Q: What does MACE-MPA-0 (machine-learned potential) give for CaYPd6Au4 (space group Immm)?
A: The E_form is -0.48 eV per atom.

Task: estimate the rev-vdW-DF2 result for NaIn2GaI4 (space group P2/m) (+0.75% strain applied along the [001] axis).
Answer: elastic strain energy 0.103 meV/atom and σ (uniaxial, tension positive) 0.099 GPa

Task: estimate the r²SCAN result for SrCaSb4 (space group P-1) (+0.5% isotropic strain within the (001) plane).
Answer: elastic strain energy 0.357 meV/atom and direction-averaged in-plane stress σip (positive for tension) 0.382 GPa

Q: What does DD-r2SCANH give for HgZn3Se2Te2 (space group Pm)?
A: The calculated minimum direct energy gap is 1.086 eV.

Q: What does TM give for SnMoS4 (space group Cm) (+3% biaxial strain in the (100) plane)?
A: The density of states N(E) averaged over approximately EF ± 0.2 eV is 0.337 states/eV per atom.

Q: What does HSE give for NbW (space group Fd-3m) (-3% strain applied along the [001] axis)?
A: The softest optical mode frequency at q = 0 (negative if unstable) is 174.4 cm^-1.

Task: estimate the r2SCAN+rVV10 result for Zr2SSe2Te (space group P3m1) (cell parameters taken from Ge2SSe2Te) (remark: without LO-TO splitting).
Answer: highest-frequency Γ mode without LO–TO splitting 351 cm^-1

Q: What does optB86b-vdW give for Pt2P3N (space group P2_1) (remark: doubtful: it includes the strain energy of another functional's geometry)?
A: The E_form is -0.40 eV per atom.